GGA-PBE predicts that fcc lithium has an electronic density of states near the Fermi level (within about 0.4 eV) of 0.515 states/eV per atom and a highest zone-center phonon frequency of the computed cell of 342.9 cm⁻¹.